Simulation summary

| crystal | space group | theory | Pugh's ratio B/G | longitudinal speed of sound [km/s] | shear wave velocity [km/s] | average speed of sound [km/s] | Debye temperature [K] | minimal lattice thermal conductivity (k_min) [W/(m K)] |
|---|---|---|---|---|---|---|---|---|
| MgPt2RhO6 | Cmmm | DFT (r2SCAN) | 2.63 | 5.87 | 2.94 | 3.30 | 441 | 1.3 |